Simulation summary

* Ta₃W₂Mo (space group P2/m): EAM (force field) shear modulus (Hill average) 99.30 GPa, Young's modulus (Hill average) 261.6 GPa, Poisson's ratio (Hill average) 0.317, longitudinal speed of sound in a polycrystal 4.732 km/s, transverse speed of sound in a polycrystal 2.448 km/s, elastic Debye temperature 318.5 K
* Cu₂VTeS₃ (space group Cm): optB88-vdW density of states within about 0.4 eV of the Fermi level 0.463 states/eV per atom
* Na₂PtIBr₅ (space group P1): HSE06+D3(BJ) bulk modulus 19 GPa
* WHfS₄ (space group P-6m2): DFT (LDA) (remark: doubtful: it includes the strain energy of another functional's geometry) energy of formation -1.18 eV/atom
* Cs₅CuSbAs (space group R3m): DFT-r2SCAN static permittivity 15.2
* Mn3NiAs (space group P-4m2), on the lattice of Mn3PtAs: DFT-PBEsol net moment 0.00 μB/atom
* YLu₃Zr₂P₆ (space group Amm2), +0.75% biaxial strain in the (010) plane: DFT-PBEsol density of states within about 0.4 eV of the Fermi level 0.267 states/eV per atom, energy relative to the unstrained cell 2.047 meV/atom, mean in-plane stress, positive in tension 2.163 GPa
* NaHSe (sodium hydrogen selenide) (space group Cc): r²SCAN+D3(BJ) computed band gap 3.15 eV